Calculated properties

With HSE, we obtain for a 2D sheet of SnSe (remark: doubtful: the k-points may have missed a band edge, or a crossing of bands) an ionisation energy of 4.36 eV.
Calculations on a sheet of TiSnS4 (-1% biaxial strain in its plane) with HSE yield an ionisation energy of 6.91 eV.
With HSE, we obtain for a 2D sheet of VS2 (strained +1% along both in-plane axes) an ionisation energy of 6.75 eV.
With HSE, we obtain for a 2D sheet of WSeTe (remark: doubtful) an ionisation energy of 5.68 eV.
With revPBE, we obtain for a 2D sheet of GeSb2S4 (remark: doubtful) an ionisation energy of 6.15 eV.
With r²SCAN, we obtain for a 2D sheet of SnAsSe (cell parameters taken from GeAsSe) an ionisation energy of 5.42 eV.
Calculations on a 2D sheet of SnSSe with HSE (remark: doubtful) yield an ionisation energy of 6.13 eV.
With r2SCAN+D3(BJ)-ATM, we obtain for a 2D sheet of NaNbCl6 an ionisation energy of 8.00 eV.
Calculations on a 2D sheet of SnZrS2Se2 with HSE yield an ionisation energy of 6.26 eV.
Calculations on a 2D sheet of GeS (ε = +1.5% along the shortest lattice translation, zero transverse strain) with HSE06@PBE yield an ionisation energy of 5.60 eV.
Calculations on a 2D sheet of MoS2 with r²SCAN yield an ionisation energy of 6.08 eV.
With PBE0@PBE, we obtain for a 2D sheet of Sb2Te3 an ionisation energy of 5.35 eV.